Crystal  Space group  System  Theory  Result
tetragonal Pt3Cu2Al10  I4/mmm, #139  Zn_Cu defect, sublattice concentration 1/4  HSE06  DOS within ~0.4 eV of EF 0.311 states/eV per atom
Zr2WGe2  P4/mbm  (100) surface, 10.2 Å film  r2SCAN+SOC  surface energy γ 2.4 J m-2